With optB86b-vdW, we obtain for K2CaI3Br (Cm) (remark: doubtful: it includes the strain energy of another functional's geometry) a ΔH_mix relative to K₂CaBr₄ (C2/m) and K₂CaI₄ (C2/m) of -5.421 meV per atom.